First-principles data

the gas-phase oxidative addition Ir(C2H4)(acac) + SiH2Cl2 → IrH(SiHCl2)(C2H4)(acac), acac: acetylacetonate by PW6B95-D3(BJ)//ωB97X-D3(BJ) (remark: the same calculation in ωB97M-V missed its lab check on transition metals' reaction enthalpies) → reaction enthalpy at 298 K -259.2 kJ/mol
gas-phase reaction Hf(OH)I3 + H2O → Hf(OH)2I2 + HI by r2SCAN-D4//ωB97X-D3(BJ) (remark: the same calculation in ωB97M-V missed its lab check on transition metals' reaction enthalpies) → reaction enthalpy at 298 K 1.6 kJ/mol
exchange reaction VOCl3(g) + AlI3(g) → VOCl2I(g) + AlClI2(g) by PW6B95-D3(BJ)//ωB97X-D3(BJ) (remark: not checked against measurements) → reaction enthalpy at 298 K -9.8 kJ/mol
gas-phase reaction AlHF2 + H2 → AlH2F + HF by PW6B95-D3(BJ)//ωB97X-D3(BJ) → reaction enthalpy at 298 K 174.4 kJ/mol
gas-phase abstraction Ru(η4-C4H6)(η6-C6H5Et) + NH2 → Ru(cyclo[C(CH2CH2)CHCHCHCHCH])(CH2CHCHCH2) + NH3, PhEt: ethylbenzene by PW6B95-D3(BJ)//ωB97X-D3(BJ) (remark: the same calculation in ωB97M-V missed its lab check on transition metals' reaction enthalpies) → reaction enthalpy at 298 K -25.8 kJ/mol
exchange reaction TiH3F(g) + BH3(g) → TiH4(g) + BH2F(g) by PBE0-D3(BJ)//ωB97X-D3(BJ) (remark: not checked against measurements) → reaction enthalpy at 298 K 96.2 kJ/mol
exchange reaction Sn(C2H5)Cl(g) + Zn(C2H5)2(g) → Sn(C2H5)2(g) + Zn(C2H5)Cl(g) by PBE0-D3(BJ)//ωB97X-D3(BJ) (remark: not checked against measurements) → reaction enthalpy at 298 K -2.0 kJ/mol
gas-phase reaction PtCl2(CO)2 + CH3CH2OH → Pt(CH3CH2O)Cl(CO)2 + HCl by CCSD(T)//ωB97X-D3(BJ) (remark: the same calculation in ωB97M-V missed its lab check on transition metals' reaction enthalpies) → reaction enthalpy at 298 K 66.6 kJ/mol
gas-phase oxidative addition of HF to Rh(Me-amd)(CO) to give RhH(Me-amd)F(CO), Me-amd: N,N'-dimethylacetamidinate by PBE0-D3(BJ)//ωB97X-D3(BJ) (remark: the same calculation in ωB97M-V missed its lab check on transition metals' reaction enthalpies) → reaction enthalpy at 298 K -57.4 kJ/mol
the gas-phase protolysis ScBr3 + HN(CH3)2 → Sc(N(CH3)2)Br2 + HBr by PW6B95-D3(BJ)//ωB97X-D3(BJ) (remark: the same calculation in ωB97M-V missed its lab check on transition metals' reaction enthalpies) → reaction enthalpy at 298 K 78.6 kJ/mol
gas-phase abstraction Pt(CH3)2(cod) + Br → Pt(CH2)(CH3)(cod) + HBr, cod: 1,5-cyclooctadiene by ωB97M-V//ωB97X-D3(BJ) (remark: this method missed its lab check on transition metals' reaction enthalpies) → reaction enthalpy at 298 K 46.7 kJ/mol, Gibbs energy of reaction at 100 °C and 1 bar 35.0 kJ/mol, Gibbs energy of reaction at 200 °C and 1 bar 31.6 kJ/mol, Gibbs energy of reaction at 300 °C and 1 bar 28.0 kJ/mol, Gibbs energy of reaction at 400 °C and 1 bar 24.4 kJ/mol
gas-phase CH4 activation by RhCl3 through oxidative addition to yield RhH(CH3)Cl3 by PBE0-D3(BJ)//ωB97X-D3(BJ) (remark: the same calculation in ωB97M-V missed its lab check on transition metals' reaction enthalpies; a ground state's spin is unsure; a species has a lower, rearranged form; a species is a high-lying triplet, not what would really form) → reaction enthalpy at 298 K 79.5 kJ/mol
the gas-phase insertion CrO2Cl2 + SiF2 → CrO2(SiClF2)Cl by CCSD(T)//ωB97X-D3(BJ) (remark: the same calculation in ωB97M-V missed its lab check on transition metals' reaction enthalpies; a species has a lower, rearranged form) → reaction enthalpy at 298 K -181.9 kJ/mol
gas-phase protolysis Sc(Me-amd)3 + CH3OH → Sc(Me-amd)2(CH3O) + HMe-amd, HMe-amd: N,N'-dimethylacetamidine, Me-amd: N,N'-dimethylacetamidinate by PW6B95-D3(BJ)//ωB97X-D3(BJ) (remark: the same calculation in ωB97M-V missed its lab check on transition metals' reaction enthalpies) → reaction enthalpy at 298 K 0.9 kJ/mol
gas-phase ligand-exchange reaction PtF6 + SiH3N(CH3)2 → Pt(N(CH3)2)F5 + SiH3F by PBE0-D3(BJ)//ωB97X-D3(BJ) (remark: not checked against measurements; spin-contaminated; a species has a lower, rearranged form; strong spin-orbit coupling is left out) → reaction enthalpy at 298 K -379.8 kJ/mol
abstraction reaction Ni(TMEDA)Cl2 + F -> Ni(CH3N(CH3)CH2CHN(CH3)CH3)Cl2 + HF (gas phase), tmeda: tetramethylethylenediamine by PBE0-D3(BJ)//ωB97X-D3(BJ) (remark: the same calculation in ωB97M-V missed its lab check on transition metals' reaction enthalpies; spin-contaminated) → reaction enthalpy at 298 K -200.2 kJ/mol
gas-phase reaction AlH(CH3)2 + CH3SH → AlH(CH3S)(CH3) + CH4 by ωB97M-V//ωB97X-D3(BJ) → reaction enthalpy at 298 K -111.5 kJ/mol, Gibbs energy of reaction at 100 °C and 1 bar -99.5 kJ/mol, Gibbs energy of reaction at 200 °C and 1 bar -96.1 kJ/mol, Gibbs energy of reaction at 300 °C and 1 bar -92.5 kJ/mol, Gibbs energy of reaction at 400 °C and 1 bar -88.8 kJ/mol
the gas-phase protolysis VCl4 + (CH3)3CNH2 → V((CH3)3CNH)Cl3 + HCl by r2SCAN-D4//ωB97X-D3(BJ) (remark: the same calculation in ωB97M-V missed its lab check on transition metals' reaction enthalpies) → reaction enthalpy at 298 K 2.9 kJ/mol
the gas-phase reaction Hf(N(CH3)2)3Cp + cyclo[NHSiH2NHSiH2] → Hf(NHSiH2NHSiH2N(CH3)2)(N(CH3)2)2Cp, second reactant: a molecular model of a silazane ring of two Si; surface modeled: silicon nitride by ωB97M-V//ωB97X-D3(BJ) (remark: not checked against measurements; a structure keeps a stray imaginary mode) → reaction enthalpy at 298 K -128.9 kJ/mol, Gibbs energy of reaction at 100 °C and 1 bar -57.9 kJ/mol, Gibbs energy of reaction at 200 °C and 1 bar -38.3 kJ/mol, Gibbs energy of reaction at 300 °C and 1 bar -18.8 kJ/mol, Gibbs energy of reaction at 400 °C and 1 bar 0.6 kJ/mol
exchange reaction SiF4(g) + BBr3(g) → SiBrF3(g) + BBr2F(g) by r2SCAN-D4//ωB97X-D3(BJ) (remark: not checked against measurements) → reaction enthalpy at 298 K -5.9 kJ/mol
exchange reaction TaH3Br2(g) + BH3(g) → TaH4Br(g) + BH2Br(g) by CCSD(T)//ωB97X-D3(BJ) (remark: not checked against measurements) → reaction enthalpy at 298 K 127.0 kJ/mol
reaction Rh(C5H5)(cod) + PH3 → Rh(PH2)(cod) + C5H6 in the gas phase, cod: 1,5-cyclooctadiene by ωB97M-V//ωB97X-D3(BJ) (remark: this method missed its lab check on transition metals' reaction enthalpies) → reaction enthalpy at 298 K 156.4 kJ/mol, Gibbs energy of reaction at 100 °C and 1 bar 142.6 kJ/mol, Gibbs energy of reaction at 200 °C and 1 bar 138.5 kJ/mol, Gibbs energy of reaction at 300 °C and 1 bar 134.3 kJ/mol, Gibbs energy of reaction at 400 °C and 1 bar 130.1 kJ/mol
the gas-phase ligand exchange TaH(CH3)3Cl + AlH3 → TaH2(CH3)3 + AlH2Cl by PW6B95-D3(BJ)//ωB97X-D3(BJ) (remark: not checked against measurements) → reaction enthalpy at 298 K 17.0 kJ/mol
gas-phase reaction AlH(C2H5)2 + H2 → AlH2(C2H5) + C2H6 by ωB97M-V//ωB97X-D3(BJ) → reaction enthalpy at 298 K -21.7 kJ/mol, Gibbs energy of reaction at 100 °C and 1 bar -32.1 kJ/mol, Gibbs energy of reaction at 200 °C and 1 bar -35.0 kJ/mol, Gibbs energy of reaction at 300 °C and 1 bar -37.5 kJ/mol, Gibbs energy of reaction at 400 °C and 1 bar -39.9 kJ/mol